Computed values

Task: estimate the GFN1-xTB (tight binding) result for ZrTi3Se12 [Cm] (remark: doubtful: it includes the strain energy of another functional's geometry).
Answer: excess enthalpy over a mechanical mixture of P21/m ZrSe3 and P21/m TiSe3 -20.01 meV/atom